Simulation summary

1. vacancy of Sn beside a vacancy of S in free-standing monolayer 1T-SnS2: r2SCAN+rVV10 (remark: one charge is never the lowest in HSE06 (negative U); such values missed their lab check) transition level above valence band (0/-1) 2.11 eV, transition level below conduction band (0/-1) -0.15 eV, transition level relative to the vacuum level (0/-1) -5.01 eV
2. gas-phase reaction Mo(O)HBr2 → MoOBr + HBr: ωB97M-V//PBE0-D3(BJ) (remark: not checked against measurements; the saddle lies below the separated products; the products need a change of spin) activation enthalpy at 298 K (one step) 206.1 kJ/mol, Gibbs energy of activation at 298 K and 1 bar (one step) 202 kJ/mol, Gibbs energy of activation at 500 K and 1 bar (one step) 200 kJ/mol, Gibbs energy of activation at 700 K and 1 bar (one step) 199 kJ/mol
3. 4H-SiC (P63mc), O on C's site next to interstitial O, 4H polytype, charge +1, spin 1/2, on the hexagonal site of C, about Cs symmetry, nucleus: C with 4 Si at 1.87 to 1.89 Å, 4.68 Å from the atom with the most spin: HSE06 (remark: this charge is never the stable one) principal ¹³C hyperfine value (smallest in size) 16.0 MHz, principal ¹³C hyperfine value (middle in size) 16.2 MHz, principal ¹³C hyperfine value (largest in size) 21.2 MHz, core-polarization part of the isotropic ¹³C hyperfine coupling -1.38 MHz
4. β-phase Ga2O3 (C2/m) doped on O sites to Cl/(Cl + O) = 1.67 at.% (9.5×10²⁰ Cl atoms/cm³), periodic array of neutral dopants, site beside 3 Ga (1 of them tetrahedral), at the undoped r2SCAN lattice, no spin-orbit coupling: r2SCAN (remark: not checked against measurements) Fermi level above the conduction band edge 1.036 eV
5. amorphous In-Ga-Zn oxide (In:Ga:Zn = 1:2:1), Ga atom (bonded to 5 O and 1 H; to 5 O without the defect; 1.86 Å from the defect) at interstitial H (charge -1; as H on metal; nearest metals Zn at 1.7 Å, Ga at 1.9 Å, Ga at 2.5 Å, Ga at 2.8 Å and Zn at 3.1 Å): HSE06 on r2SCAN geometries (remark: such values missed their lab check; a learned potential made the glass; usually not the lowest form at this charge; includes a lasting rearrangement of the glass) quadrupole coupling C_Q of ⁷¹Ga -17.7 MHz
6. the reaction MoO2(NH2)Cl2* → MoO2(NH2)Cl* + Cl* on Mo/N-terminated β-Mo2N(001): rev-vdW-DF2 (remark: this method puts whole depositions too far uphill) reaction energy (each species adsorbed separately) -1.18 eV
7. Br–Hg pair (neutral atoms, isolated), spin-polarized (unrestricted), lowest state found: scalar-relativistic r2SCAN expectation value of S² (1.4 Å apart) 0.75, expectation value of S² (1.5 Å apart) 0.75, expectation value of S² (1.6 Å apart) 0.76, expectation value of S² (1.8 Å apart) 0.76, expectation value of S² (2 Å apart) 0.76, expectation value of S² (2.2 Å apart) 0.76
8. amorphous Ga-Zn oxide (Ga:Zn = 5:1), O atom (bonded to 3 Ga; 3.48 Å from the defect) at interstitial H (charge -1; as a hydroxyl; nearest metals Zn at 2.4 Å, Ga at 2.4 Å, Ga at 2.9 Å, Ga at 3.1 Å and Ga at 3.6 Å): HSE06 on r2SCAN geometries (remark: such values missed their lab check; a learned potential made the glass; metals trap two of the electrons, and in HSE06 such forms are almost never as stable as charge +1; includes a lasting rearrangement of the glass) quadrupole coupling C_Q of ¹⁷O 5.43 MHz
9. gaseous SiH2(py), py: pyridine: PBE0-D3(BJ) Si-H distance (centre to ligand) 1.520 Å, Si-N distance (centre to ligand) 1.931 Å, intrinsic atomic orbital charge on the central Si 0.04 e, Bader charge on the central Si 1.47 e
10. w-Al0.83Sc0.17N:Gd with Gd at 2.08% of cation sites, stress-free, one Al39Sc8GdN48 SQS, homogeneous ferroelectric reversal along the path through the layered-hexagonal nonpolar reference: r2SCAN spontaneous polarization (half the charge switched along c) 122.8 μC/cm²
11. glassy InGaZnO4, Ga atom (bonded to 6 O; 3.51 Å from the defect) at an O vacancy holding one H (charge -1; as H on metal; the missing O was bonded to 1 In, 1 Ga and 1 Zn; nearest metals Ga at 1.8 Å, Zn at 2.1 Å, In at 2.6 Å, Zn at 2.7 Å and Zn at 3.3 Å): r2SCAN (remark: not checked against measurements; a learned potential made the glass; it may ionize in a larger cell; metals trap two of the electrons, and in HSE06 such forms are almost never as stable as charge +1; includes a lasting rearrangement of the glass; without the cell's charged background, about 0.2 eV higher per unit of positive charge; with the core hole its sign may differ) initial-state Ga 1s binding-energy shift (relative to its element's mean in the defect-free film) -0.16 eV, initial-state Ga 1s binding-energy shift (relative to the same atom without the defect) -0.08 eV
12. gaseous MoCp(NO), name: (cyclopentadienyl)(nitrosyl)molybdenum: ωB97X-D3(BJ) (remark: a ground state's spin is unsure) zero-point energy 2.512 eV
13. first transition state in the aqueous cleavage of the Mo-O bond of MoO2(OH)-OMoO2OH (a cluster model of MoO3) by acetic acid, 3 further explicit waters, etchant at 1 mol/L, a path on which the metal first binds the new group; at this point: Mo-O forms and H transfer: ωB97M-V/SMD//B3LYP-D4 Mo-O Wiberg bond order (bond to the leaving group) 0.70, intrinsic atomic orbital charge on the central Mo 1.91 e, intrinsic atomic orbital charge on the leaving O -0.81 e, Mo-O Wiberg bond order (forming bond) 0.11
14. anion dissociation (CrOF4⁻ → CrOF3 + F⁻, gas phase): ωB97M-V//ωB97X-D3(BJ) (remark: not checked against measurements; the double hybrid and the other functionals disagree) dissociation energy at 0 K 3.78 eV
15. H atom loss from gaseous RhH(CO)3 to form Rh(CO)3: ωB97M-V//ωB97X-D3(BJ) (remark: not checked against measurements) bond dissociation energy at 0 K 3.06 eV
16. dissociative electron attachment to gas-phase La(SH) giving La⁻ + SH: r2SCAN-D4//ωB97X-D3(BJ) (remark: not checked against measurements; an atom's spin-orbit lowering may be too small) thermochemical threshold energy at 0 K 3.36 eV
17. oxygen vacancy (V_O) close to the interface between amorphous ZrO2 and amorphous Al2O3, z = 1.8 Å into a-ZrO2 (z = 0 at interface 1), bonding neighbors: 4 Zr: HSE06 (remark: one site in one model) net spin moment (charge state +2) 0.00 μB, shortest distance across the vacancy, Zr-Zr (charge state +2) 3.27 Å
18. Zn–Mo pair (neutral atoms, isolated), lowest state found, V(r)/(Z_1Z_2e²/4πε_0r): scalar-relativistic r2SCAN (remark: not checked against measurements) screening function (0.3 Å apart) 0.133, screening function (0.35 Å apart) 0.105, screening function (0.4 Å apart) 0.0828, screening function (0.45 Å apart) 0.0664, screening function (0.5 Å apart) 0.0544, screening function (0.6 Å apart) 0.0350
19. aluminum nitride (P63mc, hexagonal), scandium on an aluminum site at an I2-type (0001) stacking fault, charge state 0: PBEsol on r2SCAN geometries (remark: not checked against measurements) segregation energy (on the site nearest the fault plane, negative if bound) 0.067 eV, segregation energy (on the lowest site near the fault, negative if bound) -0.017 eV
20. gas-phase reaction SiCl3OC(CH3)(CHC(CH3)(O)) → CH3CCC(CH3)O + SiCl3OH: transition-state theory on ωB97M(2)//PBE0-D3(BJ) with Lindemann falloff (remark: the same calculation in ωB97M-V missed its lab check on main-group rates) log10 of the rate constant in s⁻¹ (300 °C, in 100 Pa of N2) -13.3
21. the reaction SiHN(C(CH3)(NCH3))(CH3)* → SiN(C(CH3)(NCH3))(CH3)* + H* on Cu(111): RPBE//rev-vdW-DF2 (remark: not checked against measurements) reaction energy (each species adsorbed separately) -0.20 eV
22. α-Al2O3 (R-3c), La on Al's site: HSE06 (remark: a charge may not be stable) zero phonon line (electron capture at charge +1) 7.40 eV, relaxation energy (electron capture at charge +1) 1.54 eV, mean phonon energy (electron capture at charge +1) 89 meV, lower bound on the Huang Rhys factor (electron capture at charge +1) 17.3, classical barrier to nonradiative capture (electron capture at charge +1) 5.58 eV, emission peak if radiative (electron capture at charge +1) 5.86 eV
23. amorphous In-Ga-Zn-O (In:Ga:Zn = 4:1:1), O atom (bonded to 1 In, 2 Ga and 1 Zn at 1.90 to 2.17 Å), defect-free, melt-quenched sample 4: r2SCAN (remark: such values missed their lab check; a learned potential made the glass) quadrupole coupling C_Q of ¹⁷O 3.13 MHz, field-gradient asymmetry η 0.23
24. polar Pca2₁ phase of HfO2 with 3.12 cat.% Sr and compensating vacancies on 1.56% of O sites, in-plane lattice fixed to the polar phase's (111) plane at +1% biaxial strain, most stable orientation of this phase, one Hf31SrO63 special quasirandom structure: r2SCAN (remark: not checked against measurements) energy relative to the polar Pca21 film 0.0 meV per formula unit
25. germanium, interstitial H complexed with a Si substitutional, exp. lattice, q = +1, C3v: HSE06 bond length H-Si (at the defect, 64-site cell, one k-point) 1.565 Å
26. splitting of chemisorbed CH3NH into adsorbed CH3N and a hydrogen adatom on Al-terminated θ-CuAl2(001): optB88-vdW//rev-vdW-DF2 (remark: not checked against measurements) reaction energy (each species adsorbed separately) -0.32 eV
27. gas-phase dissociative ionization e⁻ + Ta(O)Me3 → Ta(O)Me2 + CH3⁺ + 2 e⁻: CCSD(T)//ωB97X-D3(BJ) (remark: not checked against measurements) thermochemical threshold energy at 0 K 13.28 eV
28. amorphous SiCN:H with a hydrogen content of 39 at.% (simulation cell Si36N22C28H54), reaction Si-H + H2O → Si-OH + H2 of one molecule with one Si-H bond, for one typical Si–H bond of length 1.49 Å, with Si bound to 1 H and 3 C and the departing H bound to 1 Si: r2SCAN+rVV10 (remark: not checked against measurements; the glass is a bond-switching model) energy of the molecule beside the bond before it reacts (relative to the free gas and the empty glass) -0.36 eV
29. one Au atom on free-standing monolayer h-BN with a divacancy: r2SCAN+rVV10 (remark: not checked against measurements; leaving the opening costs more) barrier to pass through the sheet from where it lands 0.12 eV
30. corundum-type gallium(III) oxide, interstitial Al, atoms exchanged with reservoirs of the pure elements: rev-vdW-DF2 with HSE06 band edges (remark: a lower state may be missing; an unsure finite-size correction; not checked against measurements) formation energy with Fermi level in mid gap -3.17 eV, most stable charge with Fermi level in mid gap 3 e
31. amorphous WO3 with 4.1 OH per nm² (a model of tungsten's native oxide), reaction O-H* + HfCp2Cl2 → O-Hf(C5H5)Cl2* + CpH (HfCp2Cl2 = dichlorobis(cyclopentadienyl)hafnium), 1.46 nm² cell, gas at 10 Pa: transition-state theory on HSE06-D3(BJ)//r2SCAN+rVV10 (remark: r2SCAN+rVV10 missed its lab check on sticking probabilities; a lower path may exist; one patch of a glass that a learned potential made; with estimated vibrations) log10 of the net rate per site in s⁻¹, ignoring competing reactions (150 °C) -4.7, log10 of the net rate per site in s⁻¹, ignoring competing reactions (250 °C) -4.0, log10 of the net rate per site in s⁻¹, ignoring competing reactions (350 °C) -3.7, log10 of the net rate per site in s⁻¹, ignoring competing reactions (450 °C) -3.5
32. aqueous conversion of [BiCl4(H2O)2]⁻ (octahedral, singlet) to [BiCl4(H2O)]⁻ (square pyramidal, singlet), stoichiometry completed with H₂O(l): PBE0-D3(BJ)/SMD//B3LYP-D4 with no outer waters (remark: not checked against measurements) standard Gibbs energy change at 25 °C -7.0 kJ/mol